FrCsKLaI6 (F-43m) was studied in DFT-PBEsol, where its mean electronic dielectric constant ε∞ equals 3.301, its directionally averaged long-wavelength refractive index equals 1.817 and its double refraction (ne − no) equals 0.000.

Within DFT (r2SCAN), Cs3Au2Cl2Br3 (I4/mmm) is found to have a mean electronic dielectric constant ε∞ of 3.296 and a directionally averaged long-wavelength refractive index of 1.815.

Rb2Au2SeS (Amm2) was studied in DFT (r2SCAN), where its mean electronic dielectric constant ε∞ equals 4.261 and its directionally averaged long-wavelength refractive index equals 2.064.

LiNbRhTl (F-43m) was studied in DFT-PBEsol (remark: doubtful), where its mean electronic dielectric constant ε∞ equals 27.49 and its directionally averaged long-wavelength refractive index equals 5.243.

LiScTe2 (P-3m1) was studied in DFT-PBEsol (remark: doubtful), where its mean electronic dielectric constant ε∞ equals 12.50 and its directionally averaged long-wavelength refractive index equals 3.535.

Mg2GaBiO6 (R3) (biaxial ε∥ = -4.5%, (10-10) plane) was studied in r2SCAN+D4, where its mean electronic dielectric constant ε∞ equals 4.469 and its directionally averaged long-wavelength refractive index equals 2.114.

K3Cu3As2 (R-3m) was studied in DFT (r2SCAN), where its mean electronic dielectric constant ε∞ equals 7.082 and its directionally averaged long-wavelength refractive index equals 2.661.

KCl (Cmcm) was studied in DFT (r2SCAN), where its mean electronic dielectric constant ε∞ equals 1.968 and its directionally averaged long-wavelength refractive index equals 1.403. Experimentally, KCl (NaCl type, Fm-3m) has an electronic permittivity of 2.1 (infrared reflectivity oscillator fit). Experimentally, KCl (sylvite) has a refractive index of 1.49 (infrared window).